Computed values

According to DFT (PBE), ScTaO4 (scandium tantalate) (#115) has a mean electron effective mass of 0.65 m_e.

According to DFT (PBEsol), Cs4TiSnCl12 (#123) has a lattice constant a of 7.259 Å, a lattice constant c of 10.25 Å, a density of 3.455 g/cm³, a mean distance to the nearest neighbour of 2.666 Å, a shortest distance from Cs to its first shell of neighbours of 3.612 Å and a longest distance from Cs to its first shell of neighbours of 3.650 Å.

According to PET-OMat-S (machine-learned potential), Hg3Mg3SeTe5 (#156) has a bulk modulus of 35 GPa.

According to DFT (PBEsol), SnSiC2 (R3m) (+0.8% biaxial strain in the (0001) plane) (remark: without LO-TO splitting) has a highest zone-center phonon frequency of 800 cm-1.

According to PBE+D3, 6H-zinc sulfide (#186) (initial space group P63mc, form 2) has a calculated band gap of 2.4 eV. In the lab, it shows a band gap of 3.84 eV (6H).

At the WC level, a sheet of GeTe (remark: doubtful) shows a mean electron effective mass of 0.10 m_e.

According to DFT-LDA, Cr2CN (#166) (ferromagnetic order) has a density of states within about 0.4 eV of the Fermi level of 0.799 states/eV per atom, a spin polarisation near the Fermi level of 40.62 % and a largest spin moment on one atom of 1.548 μB.

According to MACE-MPA-0 (machine-learned potential), AlN (aluminum nitride) (#187) has a formation energy of -0.7 eV/atom. As measured, AlN (hexagonal, P63mc) has a formation enthalpy of -318 kJ/mol (298 K).

At the rev-vdW-DF2 level, Bi2O2Te (bismuth oxytelluride) (#160) (under 2 GPa) shows a change in volume of -4.191 %.

At the PET-OMat-S (machine-learned potential) level, Sn2C3Si3 (Pm) shows a formation energy of 0.7 eV/atom.

At the DFT (PBEsol) level, SnSi4 (#160) (-1.2% equibiaxial strain in (0001)) shows a volume of 22 Å³/atom.

According to DFT (PBE), GeSi5N8 (#6) has a shear modulus (Hill average) of 111.1 GPa, a Young's modulus (Hill average) of 285.8 GPa, a Poisson's ratio (Hill average) of 0.286, a Vickers hardness (empirical estimate) of 16.77 GPa and a longitudinal speed of sound in a polycrystal of 10.27 km/s.